Computed values

Q: What does PET-OMat-S (machine-learned potential) give for ordered Al₀.₈In₀.₂N (R3̄m)?
A: The volume is 9 Å³/atom.

Task: estimate the DFT-r2SCAN result for K₂WCl₆ (dipotassium hexachlorotungstate) (Fm3̄m) ((001) biaxial strain, ε = +0.5%).
Answer: volume 26 Å³/atom

Task: estimate the DFT-PBE result for Pt₂IrPd₃Ge₃ (Pm) ((010) biaxial strain, ε = +1.5%).
Answer: calculated band-gap energy 0.0 eV

Q: What does rigid-ion Morse (force field) give for ordered Zr₀.₇₅Ti₀.₂₅O₂ (P4̄m2) (pressurized to 4 GPa) (remark: doubtful)?
A: The volume is 11 Å³/atom.

Q: What does DFT-PBEsol give for Ti₂AlCuO₆ (R3) ((0001) biaxial strain, ε = -1.5%)?
A: The volume is 10 Å³/atom.

Task: estimate the GFN1-xTB (tight binding) result for ordered Ge₀.₂₅Si₀.₇₅ (P3m1).
Answer: G_Hill 41.11 GPa, Hill Young's modulus EH 105.5 GPa, elastic stiffness c11 143.3 GPa, elastic stiffness c12 55.19 GPa, elastic stiffness c13 42.31 GPa and elastic stiffness c33 162.2 GPa

Task: estimate the DFT-PBE result for Al4As3P (P-43m).
Answer: elastic stiffness c44 53.38 GPa

Task: estimate the DFT-r2SCAN result for B4PAsSb2 (P3m1).
Answer: volume 15 Å³/atom